Computed values

intermetallic Sr4Mg3Zn2, film with its surfaces parallel to the (110) planes, roughly 8 angstroms thick, using the ordered phase's crystallographic axes, outermost zinc atoms replaced by gallium; DFT (PBEsol); avg. NN distance rNN 2.923 Å; thickness t measured between outermost atomic centres 7.054 Å; distance from a substituted site to the nearest host atom in the film 2.582 Å
YO2 (C2/m), (010) surface, 7.4 Å film; HSE06 hybrid DFT; avg. NN distance rNN 1.925 Å; geometric slab thickness excluding atomic radii 5.599 Å; minimum interatomic distance 1.442 Å
(110) tetragonal titanium telluride Ti5Te4 surface (I4/m), 7.1 Å thick film; r2SCAN meta-GGA; avg. NN distance rNN 2.710 Å; geometric slab thickness excluding atomic radii 4.866 Å; minimum interatomic distance 2.651 Å
TaNb7 (I4/mmm), (100) surface, 6.9 Å film; r2SCAN meta-GGA; avg. NN distance rNN 2.798 Å; geometric slab thickness excluding atomic radii 4.571 Å; minimum interatomic distance 2.773 Å